gaseous H2 (name: hydrogen) was studied in binary-encounter-Bethe (BEB) theory on G0W0 levels//ωB97X-D3(BJ) (remark: not checked against measurements), where its total electron impact ionisation cross-section at 20 eV equals 0.204 Å², its total electron impact ionisation cross-section at 30 eV equals 0.601 Å², its total electron impact ionisation cross-section at 50 eV equals 0.889 Å², its total electron impact ionisation cross-section at 70 eV equals 0.937 Å², its total electron impact ionisation cross-section at 100 eV equals 0.897 Å² and its total electron impact ionisation cross-section at 200 eV equals 0.686 Å².